DFT results

MS0 predicts that La2Se3(0001) (space group R-3c) (6.5 Å film) has a calculated band gap of 2.25 eV. Measurements on bulk La2Se3 (I-43d) find a band gap of 2.3 eV. GGA-PBEsol predicts that Au4SiO4 (space group P4_2/n) has a volume of 14.8 Å³ per atom. r²SCAN gives As_Se in Pb3S2Se (space group C2/c) (1 in 6) a lattice constant a of 7.379 Å, a lattice constant b of 12.78 Å, a lattice constant c of 7.403 Å, a mean distance from the doped site to its 6 nearest neighbours of 2.967 Å and a change in volume per atom of -1.069 %. r²SCAN gives a neutral Ni vacancy (site 4 of 4) in Ni9In2Sb (space group P4/mmm) (48-atom cell) a mean outward shift of the defect site's first shell of neighbours of -0.011 Å and a largest shift of a host atom of 0.118 Å. r2SCAN+D3(BJ)-ATM gives Ag_In in MgLa3Pt2AuIn2 (space group Amm2) (1 in 8) a density of states within about 0.4 eV of the Fermi level of 0.605 states/eV per atom. GGA-PBEsol gives HfFe4Ge2 (space group P4_2/mnm) a density of states within about 0.4 eV of the Fermi level of 0.917 states/eV per atom, a spin polarisation near the Fermi level of 0.72 %, a shear modulus (Hill average) of 87.96 GPa, a Young's modulus (Hill average) of 230.7 GPa, an elastic constant C11 of 271.7 GPa and an elastic constant C12 of 176.2 GPa. HSE06 predicts that CaSn2Te3(10-10) (space group P-3m1) (11.6 Å film) has a mean distance to the nearest neighbour of 2.989 Å, a distance between the film's outermost nuclei of 10.48 Å and a shortest distance between two atoms of 2.832 Å. rev-vdW-DF2 gives the (11-20) surface of TaNbCN (space group P3m1) (6.0 Å film) a work function of 4.52 eV. HSE06 predicts that V_Ni^{0} in Ti2PtNiGe2 (space group P-4m2) (24-atom cell) has a calculated widest gap near the Fermi level of 0.242 eV and a calculated gap between filled and empty levels of 0.242 eV. r²SCAN predicts that HfCu4Zn4(100) (space group I4/mmm) (12.6 Å film) has a density of states within about 0.2 eV of the Fermi level of 0.373 states/eV per atom. r2SCAN+rVV10 gives CoC4N2H8O4 (space group C2/m) a largest spin moment on one atom of 2.655 μB. HSE06 gives V_In^{0} in Hf5In3 (space group P6_3/mcm) (32-atom cell) a density of states within about 0.4 eV of the Fermi level of 0.688 states/eV per atom.